crystal  case  functional  remark  screening function (1 Å apart)
single gas-phase pair of neutral Os and Pt atoms  lowest electronic state found, the interaction energy over the bare nuclei's repulsion  scalar-relativistic r2SCAN  not checked against measurements  0.00363